First-principles data

rearranged form of amorphous SiO2 with OH, then modified (added HCl: 2.8 per nm²), recoil ejection of Cl from the surface, kick along the outward normal to the Cl atom, which has no covalent bonds to the surface and lies 0.25 Å below the highest atom, 1.45 nm² cell at 0 K by RPBE on r²SCAN geometries (remark: not checked against measurements; it's an ion on the surface but leaves neutral, so this includes moving an electron; a learned potential made the glass) → frozen-geometry removal energy E_rem of neutral Cl 5.30 eV
InGaZnO4, recoiling O atom, layered, Ga/Zn-ordered structure, axes b < a < c, bonded to 3 In and 1 Zn, 182-atom cell at 0 K, kicked along [0.04 1 0.49], 31° from pointing at a bonded neighbour, on a line that passes 1.1 Å from the O atom 2.6 Å ahead, one trajectory after a recoil of 20.6 eV by r²SCAN molecular dynamics → distance between the initial and final positions of the primary knock-on atom (PKA) 3.4 Å
the reaction COH* → OH* + C* on Al/Ru-terminated RuAl(110) by harmonic transition-state theory on r²SCAN+rVV10//rev-vdW-DF2 (remark: the same calculation in rev-vdW-DF2 missed its lab check on barriers; the slab's lower magnetic state isn't used) → log10(kf/s⁻¹) at 200 °C 3.2, log10(kf/s⁻¹) at 300 °C 4.9, log10(kf/s⁻¹) at 400 °C 6.0, log₁₀(k_−1/s⁻¹), reverse step, per site with θ = 1 for each reacting adsorbate, T = 300 °C -0.6
amorphous In-Ga-Zn-O (In:Ga:Zn = 3:1:1), In atom (bonded to 6 O; 3.74 Å from the defect) at an O vacancy (charge +2; the missing O was bonded to 2 In and 2 Zn; nearest metals Zn at 2.2 Å, In at 2.5 Å, Zn at 2.6 Å, In at 2.7 Å and Zn at 3.6 Å) by LAK on r²SCAN geometries (remark: such values missed their lab check, which had only other elements; a learned potential made the glass; the sign means little, as η is near 1) → ¹¹⁵In NQCC (C_Q) 169 MHz
ZrSiO4 in I41/amd, Fe_{Si} center by HSE06 hybrid DFT (remark: this method missed its lab check on levels) → zero-phonon line (ZPL) for electron capture at q = 0 4.64 eV, reorganisation energy λ for electron capture by a centre of charge 0 1.43 eV, average phonon energy for electron capture in charge state 0 95 meV, lower bound on the Huang–Rhys factor S for electron capture in charge state 0 15.1, configuration-coordinate crossing-point barrier for electron capture by the 0 charge state 1.81 eV, Eem (radiative e⁻ capture, initial charge 0) 3.21 eV
bare GaN(10-10) surface, O atom (bonded to O, and to Ga of the surface) of intact adsorbed O2, adsorbed at an areal density of 1.01/nm² by r²SCAN ΔSCF on r²SCAN+rVV10 geometries (remark: its lab check passed, but had no case like this; less sure, as electrons probably drifted into a level that the hole pulls down) → O 1s core ionization energy (relative to the vacuum level of the surface with no adsorbate, calibrated using one experimental peak) 535.91 eV
a 2-atom Bi cluster on hydroxylated monoclinic HfO2(-111), with 2.3 terminal OH and 2.3 bridging OH per nm², lowest form found, unreacted with the surface by rev-vdW-DF2 (remark: the same calculation in r2SCAN+rVV10 missed its lab check) → −E_form per atom of the adsorbed cluster, relative to isolated adatoms (positive = stable) 1.10 eV, dissociation energy for loss of one atom as an isolated adatom 2.19 eV, energy released per atom on forming the adsorbed cluster from free gas-phase atoms (positive if exothermic) 1.90 eV
polar o-HfO2 with 6.25% of the cations replaced by Mg and 3.12% of the O sites left vacant as compensation, polar-phase (111) in-plane lattice, ε∥ = +2%, this phase in its lowest-energy epitaxial orientation, single quasirandom Hf30Mg2O62 supercell by HSE06 on r²SCAN+rVV10 geometries (remark: not checked against measurements) → energy referenced to the polar Pca21 film 0.7 meV per formula unit
SiH3⁻ + Mn(CO)5 fragmentation channel in DEA to gaseous Mn(SiH3)(CO)5 by ωB97M-V//ωB97X-D3(BJ) (remark: not checked against measurements) → minimum energy thermochemically required for the reaction at 0 K 1.25 eV
ordered In0.5Al0.5P in P-4m2, H_{P} center by r²SCAN with HSE06 band edges → zero-phonon line (ZPL) for electron capture at q = +2 1.43 eV, reorganisation energy λ for electron capture by a centre of charge +2 0.53 eV, average phonon energy for electron capture in charge state +2 48 meV, configuration-coordinate crossing-point barrier for electron capture by the +2 charge state 0.38 eV, emission linewidth at 300 K for electron capture by the +2 charge state 0.44 eV
wurtzite GaN with Lu on 33.3% of the cation sites, (0001) film at +2% biaxial strain, one quasi-random Ga32Lu16N48 cell by DFT (PBEsol) (remark: not checked against measurements) → low-frequency dielectric constant for E ⊥ c, clamped cell 11.60, static dielectric tensor component ε33 at fixed strain 15.33
metathesis reaction TiH2Cl2 + SiH4 → TiH3Cl + SiH3Cl in the gas phase by PBE0-D3(BJ)//ωB97X-D3(BJ) (remark: not checked against measurements) → heat of reaction ΔH at 298 K 123.2 kJ/mol
diamond cubic Si, nearest-neighbor Sn_{Si}–Ni_{i} pair, charge +1, spin 1/2, about Cs symmetry, nucleus: Ni with 5 Si at 2.26 to 2.38 Å and 1 Sn at 2.52 Å, part of the defect and with the most spin by HSE06 hybrid DFT (remark: transition-metal guests' couplings missed their lab check; sensitive to the k-mesh; much of the isotropic part may be the PAW potential's error; the orbital term is left out, and may be large) → isotropic component of the nickel-61 hyperfine tensor 48.4 MHz
gaseous MoF6, name: molybdenum hexafluoride by binary-encounter-Bethe (BEB) theory on G0W0 levels//ωB97X-D3(BJ) (remark: not checked against measurements) → total electron-impact ionization cross section Q_ion(20 eV) 1.15 Å², total electron-impact ionization cross section Q_ion(30 eV) 4.44 Å², total electron-impact ionization cross section Q_ion(50 eV) 8.10 Å², total electron-impact ionization cross section Q_ion(70 eV) 9.78 Å², total electron-impact ionization cross section Q_ion(100 eV) 10.7 Å², total electron-impact ionization cross section Q_ion(200 eV) 10.0 Å²
defective anatase TiO2 (12 f.u. cell, 4 Ti → P, 1 Ti vacancy), most stable ordering identified (P1), optimized at zero stress, undistorted anatase axes labeled so that a ≤ b, single-domain state at 0 K and fixed strain by DFT (PBEsol) (remark: the same calculation in r2SCAN+rVV10 missed its lab check; the anatase cell is partly reconstructed) → effective dielectric constant along the b axis over a ±1 MV/cm field range 29.0, ΔPb at 1 MV/cm (stiffer polarity) 2.32 μC/cm², energy storage density at 1 MV/cm along b, in the stiffer direction 1.13 J/cm³, P(1 MV/cm) − P(0) along the softer sense of b 2.64 μC/cm², Wst (1 MV/cm, E ∥ b, softer sense) 1.35 J/cm³
reaction 2 [AlH(CH3)2]2(g) + 1/4 [CuCl]4(g) → CuAl(s) + 2 Al(CH3)3(g) + Al(CH3)2Cl(g) + 2 H2(g) by rev-vdW-DF2 (remark: this method missed its lab check, putting depositions too far uphill) → reaction energy without zero-point or thermal corrections -0.48 eV, reaction Gibbs energy at 200 °C with all gaseous species at partial pressures of 1 bar -2.45 eV, reaction Gibbs energy at 300 °C with all gaseous species at partial pressures of 1 bar -2.82 eV, reaction Gibbs energy at 400 °C with all gaseous species at partial pressures of 1 bar -3.20 eV